Simulation summary

barium antimonide (Ba<sub>5</sub>Sb<sub>3</sub>) (P6<sub>3</sub>/mcm) (non-spin-polarized) was studied in r2SCAN, where its E<sub>f</sub> equals -1.23 eV per atom. CrSCl (Pmmn) was studied in Boltzmann equation in r²SCAN+rVV10 (remark: without scattering by spins), where its κ<sub>L</sub>,max/κ<sub>L</sub>,min (r2SCAN+vdW, 300 K) equals 23.2, its minimum principal component of κ<sub>ph</sub>(300 K) from the BTE at the r²SCAN level equals 1.40 W/m·K and its Tr(κ<sub>L</sub>)/3 at 300 K from DFT (r2SCAN) and the Boltzmann transport equation equals 15.67 W/m·K. Within r²SCAN+rVV10, GeCl<sub>4</sub> (P2<sub>1</sub>/c) is found to have a total magnetic moment per atom of 0.00 Bohr magnetons per atom. Within Boltzmann equation in the hybrid HSE06, CrVO4-type TiPO<sub>4</sub> is found to have a HSE06 coherence fraction κ<sub>C</sub>/(κ<sub>P</sub> + κ<sub>C</sub>) at 300 K of 2.01 % and a mode-averaged phonon linewidth normalized by frequency at 300 K with the HSE06 hybrid functional of 1.2 %. Within AMSET, without screening, in r²SCAN with spin-orbit coupling, zinc indium tin oxide (ZnIn<sub>2</sub>SnO<sub>6</sub>) (R3) (temperature: 300, carriers: holes, doping: 19) is found to have a hole mobility at 300 K (AMSET) of 3.3 cm²/Vs, a Seebeck coefficient calculated with AMSET at 300 K and a hole concentration of 10¹⁹ cm⁻³ of 524 μV/K and a (S²σ)_max for hole doping (AMSET, T = 300 K) of 6.1 μW/(cm K²). Ag2YLiSb2 (P-3m1, trigonal) was studied in r2SCAN, where its theoretical band gap equals 0.00 eV. strontium yttrium silver sulfide (SrYAgS<sub>3</sub>) (C2/m) was studied in HSE06, with r²SCAN's spin-orbit correction, where its theoretical bandgap of the photodiode absorber equals 1.73 eV. Within r2SCAN, the Ca-Pd-Cd compound CaPdCd<sub>2</sub> (Pnma) is found to have a bulk modulus B<sub>0</sub> of 65 GPa. Within r2SCAN, (CH<sub>7</sub>N<sub>4</sub>)<sub>2</sub>(C<sub>3</sub>H<sub>2</sub>N<sub>8</sub>) (P2<sub>1</sub>) (remark: without LO-TO splitting) is found to have a highest optical phonon frequency at Γ of 3591 cm^-1. Within r²SCAN+rVV10, terbium scandium telluride (TbScTe) (P4/nmm) is found to have a modulus of rigidity of 45 GPa and an E-modulus of 112 GPa. GeSiS4 (I-4) was studied in Meep, on r²SCAN with the gap of HSE06, where its metalens zone efficiency at 532 nm equals 52.5 %. Al2SiTe (Pna21) was studied in r²SCAN+rVV10, where its mean atomic volume equals 26.2 A^3/atom. In<sub>3</sub>Te<sub>2</sub>Se<sub>2</sub> (C2/m) (wavelength: 633, thickness: 10) was studied in PBEsol, where its yellowness (b*) equals -10, its chroma C* equals 10, its solar absorptivity of a planar surface equals 57 %, its T<sub>vis</sub> (daylight, 10 nm thick film) equals 33 %, its photon-energy span of the hyperbolic band equals 0.08 eV and its 633 nm reflectivity contrast between light polarizations equals 5 points. scandium titanium nitride (ScTi<sub>4</sub>N<sub>6</sub>) (Cmcm) (wavelength: 5000, thickness: 10) was studied in r²SCAN, for the best-conducting or the mean polarisation (remark: above a zero of ε1 at 1.05 eV that is too damped to count), where its lowest plasmon resonance energy (max-conductivity or avg. polarization) equals 12.47 eV. NiAs-type MnSb (P6<sub>3</sub>/mmc) was studied in r2SCAN, where its ρ equals 6.79 g cm⁻³, its formation energy with respect to competing phases equals -22 meV atom⁻¹, its cohesive energy E<sub>c</sub> equals 3.12 eV per atom and its Fermi-level density of states equals 0.41 per eV per atom. In the lab, it shows a density of 6.9 g/cm³ (hexagonal, 298 K). Within HSEsol, MgCdO2 (R-3m) is found to have an E<sub>f</sub> of -1.93 eV per atom.